We ran GGA-PBEsol on HfTa2NbC4 (P2/m) and found that its electronic density of states near the Fermi level (within about 0.2 eV) is 0.314 states/eV per atom.
When TaSSe (P63mc) (external pressure of 1 GPa) is calculated with r²SCAN, the electronic density of states near the Fermi level (within about 0.2 eV) is 0.780 states/eV per atom.
We ran DFT-LDA on Pb2NbSnO6 (P4/mmm) and found that its electronic density of states near the Fermi level (within about 0.2 eV) is 0.371 states/eV per atom.
We ran GGA-PBE on Ga3Y (Pm-3m) and found that its electronic density of states near the Fermi level (within about 0.2 eV) is 0.409 states/eV per atom, its mean Fermi velocity ⟨vF⟩ is 7.626 10⁵ m/s, its orientationally averaged unscreened plasma frequency is 6.977 eV and its ρ0λ averaged over transport directions is 9.353 10⁻¹⁶ Ω m².
When Bi2PbCu (P4/mmm) is calculated with GGA-PBE, the electronic density of states near the Fermi level (within about 0.2 eV) is 0.474 states/eV per atom and the mean Fermi velocity ⟨vF⟩ is 9.382 10⁵ m/s.
We ran r²SCAN on ThPb (R-3m) (remark: doubtful) and found that its electronic density of states near the Fermi level (within about 0.2 eV) is 0.754 states/eV per atom.
When MnTe (P63/mmc) (external pressure of 6 GPa) is calculated with rSCAN (remark: doubtful), the electronic density of states near the Fermi level (within about 0.2 eV) is 0.223 states/eV per atom.
When CoMn3B4 (Pm) is calculated with GGA-PBE, the electronic density of states near the Fermi level (within about 0.2 eV) is 0.544 states/eV per atom, the spin polarization ratio near the Fermi energy is -17.60 % and the maximum local spin moment is 1.759 μ_B.